Calculated properties

Compound; Symmetry; System; Method; Remark; Result
AlN with 16.7% cation-site B doping in the layered-hexagonal (h-BN-type) phase, layers held planar; -; clamped to the wurtzite phase's (0001) plane at +2% biaxial strain, one quasi-random Al40B8N48 cell; r2SCAN+rVV10; -; "mean Al charge state from Bader partitioning, positive for electron loss 2.52 e; mean B charge state from Bader partitioning, positive for electron loss 2.27 e; mean N charge state from Bader partitioning, positive for electron loss -2.47 e"
2H-MoS2; P63/mmc; interstitial Fe; DD-RSH-CAM; "a lower state may be missing; less sure for a partly filled d or f shell; this method missed its lab check"; "(−/2+) charge transition level above the VBM 1.27 eV; (−/2+) charge transition level below the CBM 0.19 eV"
clean monoclinic HfO2(-111) surface; -; one impact of a neutral 50 eV Ar atom, incident along the normal, on a line that passes 0.80 Å from O 1.2 Å below the top and 1.59 Å from Hf 1.2 Å below the top, slab at 0 K, depths below the host's highest atom, negative above it; r2SCAN molecular dynamics; one trajectory, not a mean; "slab kinetic energy at 25.2 fs 11.88 eV; slab kinetic energy at 30.4 fs 18.48 eV; slab kinetic energy at 79.3 fs 18.65 eV; slab kinetic energy at 173.9 fs 18.66 eV; slab kinetic energy at 244.6 fs 16.40 eV; slab kinetic energy at 384.7 fs 14.80 eV"
an N vacancy near the interface of Si3N4 on the polar faces of GaN; -; 4.0 Å into the amorphous Si3N4 from interface 2, the N face, (000-1), of GaN against Si3N4, at a site bonded to 3 Si; r²SCAN; "one site in one model; one charge is only metastable; the same calculation in HSE06 missed its lab check"; (+1/0) charge transition level above the VBM of GaN 3.04 eV
second transition state in the aqueous cleavage of the Si-O bond of Si(OH)3-OPO(OH)2 (a cluster model of phosphosilicate glass) by HF with H3O⁺; -; "3 further explicit waters, etchant at 1 mol/L, its parts already together, associative path; at this point: H transfer"; ωB97M-V/SMD//B3LYP-D4; -; "Wiberg bond order between the central Si and the leaving O 0.50; IAO partial charge of the central Si 1.95 e; leaving-oxygen IAO charge -0.98 e"
a Si dangling bond (backed by two O and one Si) near the interface of SiO2 on Si0.75Ge0.25(110) strained to Si; -; 1.4 Å into the amorphous SiO2 from interface 1, total charge 0, reaction: Si• + NH3 → Si-NH2 + H; HSE06; "one path at one site in one model; the released atom ends up bonded, not free; an end point may not be fully relaxed; more than one step, with one saddle converged; the path dips below its end; not checked against measurements"; reverse energy barrier 0.67 eV
gas-phase reaction Rh(CH2CHCH2)(CO)2 → Rh(CH2CHCH2)(CO) + CO; -; -; ωB97M-V//PBE0-D3(BJ); not checked against measurements; Δ_rH(298 K) 176.0 kJ mol⁻¹
gas-phase reaction InCl2(NHMe) → InHCl2 + HN=CH2; -; -; PBE0-D3(BJ); not checked against measurements; "enthalpy of activation, ΔH‡, at T = 298 K for one step 162.0 kJ mol⁻¹; entropy of activation at 298 K and 1 bar (one step) -13 J/(mol K)"
gaseous CuMe2⁻; -; singlet, anion of: dimethylcopper; ωB97X-D3(BJ); -; "Hirshfeld charge of the copper atom 0.10 e; Hirshfeld charge q(CH3) of each methyl ligand -0.55 e"
isolated neutral He–Co atom pair; -; lowest electronic state found, relative to the separate atoms; scalar-relativistic CCSD(T); not checked against measurements; "potential energy of interaction with the atoms 2.2 Å apart 0.448 eV; potential energy of interaction with the atoms 2.4 Å apart 0.283 eV; potential energy of interaction with the atoms 2.6 Å apart 0.173 eV; potential energy of interaction with the atoms 2.8 Å apart 0.102 eV"
pre-reaction adduct for gas-phase formation of Mo(NH2)F5 and SiF(OSiH3)3 from MoF6 and Si(NH2)(OSiH3)3; -; "singlet; second reactant: a molecular model of an amino group on oxide; surface modeled: silicon oxynitride"; ωB97X-D3(BJ); -; "length of the Mo–F bond that is cleaved in the reaction 1.88 angstrom; bond order (Mayer) of the Mo–F bond broken on going from reactants to products 0.84; length of the Si–N bond that is cleaved in the reaction 1.79 angstrom; bond order (Mayer) of the Si–N bond broken on going from reactants to products 0.94; Mo-N internuclear distance for the bond formed in going from reactants to products 2.25 angstrom; MBO of the Mo–N bond that forms in the reaction 0.62"
Sn-for-Ta substitution in amorphous Cu50Ta50; -; mean over sites; PBEsol on r2SCAN geometries; "not checked against measurements; a learned potential made the glass; only 2 sites gave a value; sites were chosen for an easy hop of the host's atom"; "energy gained on bringing a Ta vacancy from far away to a neighbouring site 0.38 eV; migration energy for exchange with a neighbouring Ta vacancy 0.21 eV"
otherwise clean 2×1-reconstructed Si(001) under an in-plane strain of −3.0%; -; "reaction SiH2Cl* → SiH2* + Cl* (decomposition of an adsorbed fragment; the group's Cl moves to a surface Si atom that is three or more bonds from its site, and its Si atom bonds to a surface Si atom that is two bonds from its site) at the two atoms of one dimer (Si-SiH2Cl and Si-Cl), 2.22 nm² cell"; transition-state theory on HSE06-D3(BJ)//r2SCAN+rVV10; "r2SCAN+rVV10 missed its lab check on barriers; a state with two lone dangling bonds may have a lower, spin-polarized form"; "common logarithm of the reaction rate constant over the barrier (s⁻¹) at T = 400 °C 8.1; common logarithm of the reaction rate constant over the barrier (s⁻¹) at T = 600 °C 9.0; common logarithm of the reaction rate constant over the barrier (s⁻¹) at T = 800 °C 9.5; common logarithm of the reaction rate constant over the barrier (s⁻¹) at T = 1000 °C 9.8"
an O vacancy near the interface of amorphous SiO2 on amorphous InGaZnO4 (model 2); -; 5.7 Å into the amorphous SiO2 from interface 2; HISS; "one site in one model; the same calculation in HSE06 missed its lab check"; (+2/0) charge transition level above the a-InGaZnO4 VBM 3.07 eV
V_O near the a-Al2O3/a-In3GaZn2O8 interface; -; 1.4 Å into the amorphous Al2O3 from interface 2, total charge 0, reaction: the O vacancy + H2 → 2 H on its cations; r2SCAN + transition-state theory with a kT/h prefactor; "one path at one site in one model; not checked against measurements"; "log10 of the ZPE-corrected reverse rate constant in s⁻¹ at 125 °C -15.1; log10 of the ZPE-corrected reverse rate constant in s⁻¹ at 400 °C -3.4"
HfZrO4; Pc; C on O's site next to a vacancy of O, polar orthorhombic phase, Hf and Zr in alternate (001) planes, charge +1, spin 1/2, on the O site with 2 Hf and 2 Zr at a mean 2.19 Å and the O site with 2 Hf and 2 Zr at a mean 2.19 Å, about C1 symmetry, nucleus: Hf with 5 O at 2.04 to 2.20 Å and 1 C at 2.19 Å, 2.19 Å from the atom with the most spin; HSE06; this charge is never the stable one; "integrated spin magnetization in the atom's Voronoi volume 0.006 electrons; s-projected spin magnetization within the atom's PAW sphere -0.001 electrons; d-projected spin magnetization within the atom's PAW sphere 0.004 electrons"